| crystal | symmetry | system | functional | remark | result |
|---|---|---|---|---|---|
| InBPSb | R3m | - | r²SCAN | - | mh* (harmonic average over directions) 0.159 m_0; G_Hill 49.12 GPa; Hill-averaged Young's modulus 121.4 GPa; C11 144.1 GPa; C12 38.76 GPa |
| B₃P₂As | Cm | - | r²SCAN | - | mh* (harmonic average over directions) 0.322 m_0 |
| SnZrO₃ | Pm3̄m | keeping the PbZrO₃ lattice | PBE | - | mh* (harmonic average over directions) 0.408 m_0; G_Hill 73.16 GPa; Hill-averaged Young's modulus 188.7 GPa; C11 281.1 GPa; C12 83.53 GPa |
| LiMnRhO₄ | Imma | [100] axis strained uniaxially by +1% | PBEsol | - | mh* (harmonic average over directions) 1.510 m_0; largest single-site spin moment (m_max) 2.456 μ_B; energy difference ΔE with respect to the unstrained lattice 0.602 meV atom⁻¹; tension-positive uniaxial stress 1.999 GPa |
| MnI2 | - | sheet | PBE | - | mh* (harmonic average over directions) 0.576 m_0; largest single-site spin moment (m_max) 4.204 μ_B |
| cubic LaAlO3 | Pm-3m | -2.4% biaxial strain in the (111) plane | PBEsol | doubtful | mh* (harmonic average over directions) 0.840 m_0 |
| BeZn₃S₄ | P3m1 | (112̄0) biaxial strain, ε = +1% | PBEsol | - | mh* (harmonic average over directions) 0.508 m_0; energy difference ΔE with respect to the unstrained lattice 1.499 meV atom⁻¹; mean in-plane stress (negative in compression) 1.503 GPa |
| Ga8Te2Se5S | P3m1 | -1% uniaxial strain along [11-20] | PBE+D3(BJ) | - | mh* (harmonic average over directions) 0.269 m_0; energy difference ΔE with respect to the unstrained lattice 0.720 meV atom⁻¹; tension-positive uniaxial stress -0.830 GPa |
| BaCaHf2O6 | Pmm2 | - | r²SCAN | doubtful | mh* (harmonic average over directions) 1.613 m_0 |
| β-BeO | - | - | PBEsol | - | mh* (harmonic average over directions) 1.208 m_0 |
| AlGa₂N₃ | Cc | [100] axis strained uniaxially by -0.5% | TASK | - | mh* (harmonic average over directions) 0.517 m_0 |
| Y2SeTe2 | P-6m2 | - | PBE | - | mh* (harmonic average over directions) 0.222 m_0; G_Hill 13.49 GPa; Hill-averaged Young's modulus 36.75 GPa; C11 68.31 GPa; C12 54.34 GPa |
| Hf3TiS8 | P2/m | +1.5% biaxial strain in the (001) plane | GLLB-SC | - | mh* (harmonic average over directions) 0.678 m_0 |
| Al₃AsSb₂ | P3m1 | - | WC | - | mh* (harmonic average over directions) 0.179 m_0 |
| TaNSe | C2/m | - | r²SCAN | - | mh* (harmonic average over directions) 0.852 m_0 |
| La₂YScO₆ | P3m1 | - | r²SCAN | - | mh* (harmonic average over directions) 2.888 m_0 |
| ordered CdS₀.₇₅Te₀.₂₅ | Amm2 | (010) biaxial strain, ε = +2% | PBE | doubtful: the gap is so narrow that the bands may be inverted | mh* (harmonic average over directions) 0.186 m_0 |
| ordered AlSb₀.₆As₀.₄ | I4̄m2 | - | revPBE | - | mh* (harmonic average over directions) 0.184 m_0 |
| NaNbN₂ | R3̄m | (0001) biaxial strain, ε = +3% | PBEsol | doubtful | mh* (harmonic average over directions) 0.299 m_0 |
| AlB₃As₄ | P4̄3m | (001) biaxial strain, ε = -4.5% | rSCAN | - | mh* (harmonic average over directions) 0.221 m_0 |
| Ga₂Al₅BN₈ | P3m1 | - | PBE | - | mh* (harmonic average over directions) 0.727 m_0 |
| In3AlN4 | Cm | - | RPBE | - | mh* (harmonic average over directions) 0.167 m_0 |
| ordered GeSe₀.₃₇₅Te₀.₆₂₅ | Cm | - | r²SCAN | doubtful | mh* (harmonic average over directions) 0.243 m_0 |
| demicheleite-(Br) (BiSBr) | - | [001] axis strained uniaxially by +2.4% | PBE+D3(BJ) | doubtful | mh* (harmonic average over directions) 1.050 m_0 |
| rhombohedral double perovskite Ba₂BiTaO₆ | - | (0001) biaxial strain, ε = -3% | PBEsol | - | mh* (harmonic average over directions) 0.393 m_0 |
| YAlTaNbO₈ | P2 | [010] axis strained uniaxially by -1% | PBEsol | - | mh* (harmonic average over directions) 2.286 m_0; energy difference ΔE with respect to the unstrained lattice 0.478 meV atom⁻¹; tension-positive uniaxial stress -1.351 GPa |
| ordered W₀.₅Mo₀.₅O₃ | P4mm | - | rSCAN | doubtful | mh* (harmonic average over directions) 1.621 m_0 |
| PbCaO₂ | Pmma | - | PBE+D3 | - | mh* (harmonic average over directions) 0.367 m_0 |
| ordered Ge₀.₃₁₂₅Si₀.₆₈₇₅ | Pm | (001) biaxial strain, ε = -1% | GLLB-SC | - | mh* (harmonic average over directions) 0.188 m_0 |
| Sr₃HfZr₂O₉ | P4/mmm | [001] axis strained uniaxially by +2% | PBEsol | - | mh* (harmonic average over directions) 1.283 m_0; energy difference ΔE with respect to the unstrained lattice 5.077 meV atom⁻¹; tension-positive uniaxial stress 5.877 GPa |
| zinc-blende AlP | - | uniaxial [110] strain of +3.6%, laterally clamped | r²SCAN | - | mh* (harmonic average over directions) 0.358 m_0; energy difference ΔE with respect to the unstrained lattice 13.35 meV atom⁻¹; tension-positive uniaxial stress 5.626 GPa |
| HfZrTi₂O₈ | Pm | - | PBE | doubtful | mh* (harmonic average over directions) 6.589 m_0 |